1. Al3Ga2InP6 (space group P1, triclinic), Ge_Ga defect, 1 in 6: r2SCAN substitution energy 1.9 eV
2. SnAg2Pd3 (space group P2/m, monoclinic), (001) facet, 20.8 Å film: r2SCAN+SOC work function 4.7 eV
3. KNaSn2Cl6 (space group R3), neutral Sn vacancy (3-fold site), 30-atom cell: r2SCAN mean outward shift of the defect site's first shell of neighbours 0.772 Å, largest shift of a host atom 2.291 Å
4. Al3Cu8 (space group C2/m, monoclinic): r2SCAN+D3(BJ) density of states within about 0.4 eV of the Fermi level 0.264 states/eV per atom
5. Ru4NiGe5 (space group C2/m): HSE06 calculated band gap 0.0 eV
6. Al2CuPtRu2 (space group P4/mmm, tetragonal), Zn_Pt defect, 1 in 4: r2SCAN+SOC density of states within about 0.4 eV of the Fermi level 0.751 states/eV per atom
7. SnAu2Mg4 (space group R-3m, rhombohedral), (10-11) facet, 11.9 Å film: MS-PBEl calculated band gap 0.0 eV
8. RhMo2Ti2 (space group I4/mmm, tetragonal), Nb_Mo defect, 1 in 10: r2SCAN density of states within about 0.4 eV of the Fermi level 0.495 states/eV per atom
9. ordered Ta0.625Nb0.375N (space group Amm2, orthorhombic): r2SCAN+D3(BJ)+SOC energy of formation -1.3 eV/atom
10. Zn2AgSc (space group Fm-3m, cubic), neutral V_Ag defect, 32-atom cell: PBEsol density of states within about 0.4 eV of the Fermi level 0.432 states/eV per atom
11. Sr4LiB3N6 (space group Im-3m, cubic), neutral V_B defect, 28-atom cell, from the pure elements: optB88-vdW (remark: doubtful: it includes the strain energy of another functional's geometry) defect formation energy 5.0 eV
12. Cu3YSe3 (space group R-3, rhombohedral): r2SCAN lattice constant a 6.949 Å, lattice constant c 19.82 Å
13. Ba2SrSn2Sb4 (space group C2/m), (010) surface, 8.0 Å film: r2SCAN work function 3.4 eV
14. CuSO4 (copper sulfate) (space group P-42c, tetragonal), neutral Ar_i defect, 24-atom cell: r2SCAN density of states within about 0.4 eV of the Fermi level 0.162 states/eV per atom, spin polarisation near the Fermi level -31.23 %, net spin moment of the cell 3.755 μB, largest spin moment on one atom 0.673 μB
15. UGe3 (space group Pm-3m, cubic), (111) facet, 4.8 Å film: mBEEF work function 4.1 eV
16. La2OSe2 (space group Cmc2_1, orthorhombic), (110) facet, 16.1 Å film: PBEsol+D3(BJ) (remark: doubtful: it includes the strain energy of another functional's geometry) surface energy 1.4 J/m2
17. Sc3ZrGa12 (space group P4/mmm), neutral Ga vacancy (site 3 of 5), 32-atom cell: r2SCAN mean outward shift of the defect site's first shell of neighbours -0.049 Å, largest shift of a host atom 0.171 Å
18. RhGe4 (space group P3_121, trigonal), Al_Ge defect (site 1 of 3), 1 in 24: MACE-MPA-0 (machine-learned potential) substitution energy -0.6 eV
19. Hf2MgC (space group P6_3/mmc, hexagonal), neutral V_Mg defect, 32-atom cell: r2SCAN density of states within about 0.4 eV of the Fermi level 0.585 states/eV per atom
20. InZn2Mg3 (space group P4/mmm, tetragonal): MS-B86bl density of states within about 0.2 eV of the Fermi level 0.332 states/eV per atom
21. SrPb3Ti4O12 (space group Amm2): DSH calculated widest gap near the Fermi level 3.978 eV, calculated gap between filled and empty levels 3.978 eV
22. ordered PbCdS1.5Te0.5 (space group P1, triclinic): MN12-SX calculated widest gap near the Fermi level 1.384 eV, calculated gap between filled and empty levels 1.384 eV
23. BiNiSe (space group P2_13, cubic), (001) facet, 12.3 Å film: r2SCAN mean distance to the nearest neighbour 2.492 Å, distance between the film's outermost nuclei 10.98 Å, shortest distance between two atoms 2.398 Å
24. Al2SbBi, slab model of the (110) surface, about 9 Å thick, with P for the outermost Bi: HISS calculated band gap 1.4 eV
25. NiPtCoFe3 (space group P4mm, tetragonal), (110) facet, 3.7 Å film: PET-OMat-S (machine-learned potential) surface energy 2.2 J/m2
26. PtAgCu5Al (space group R3m), (11-20) surface, 10.4 Å film: PET-OMat-S (machine-learned potential) surface energy 1.3 J/m2
27. CoCaSb2 (space group P4/nmm, tetragonal), Au_Co defect, 1 in 8: r2SCAN substitution energy -0.4 eV
28. K2MnF6 (space group Fm-3m): evGW@r2SCAN calculated widest gap near the Fermi level 9.335 eV, calculated gap between filled and empty levels 9.335 eV
29. ZnCdMgSe3 (space group Imm2, orthorhombic), (010) facet, 6.2 Å film: PBEsol+D3 ionization energy 5.7 eV
30. ordered Sr4.5Ca0.5Si3 (space group C2/m, monoclinic), Ba_Sr defect (4-fold site), 1 in 18: r2SCAN substitution energy 0.3 eV
31. RuSrGe3 (space group I4mm, tetragonal), (100) facet, 8.9 Å film: HSE06 density of states within about 0.2 eV of the Fermi level 0.525 states/eV per atom
32. PbS (lead sulfide) (space group P6_3/mmc, hexagonal): HSEsol calculated smallest direct gap 0.228 eV; vs experimental value: PbS (rocksalt, Fm-3m): smallest direct gap = 0.41 eV (300 K, direct)